Simulation summary

With r²SCAN, we obtain for PW(100) (I4₁md) (film thickness 9.6 Å) a CBM depth below vacuum of 5.0 eV.

Calculations on Ge₄Si₃Sn (Fmm2) with DFT-LDA yield an atomic volume of 22 A^3/atom.

When Pd (fcc, Fm-3m) is measured, the mean surface energy is 2.1 J/m². With MACE-MPA-0 (machine-learned potential), we obtain for the (111) surface of Pd (Fm-3m) (4.5 Å film) a surface energy of 1.3 J m-2.

With r²SCAN, we obtain for B₂NP (R3m) an atomic volume of 9 A^3/atom.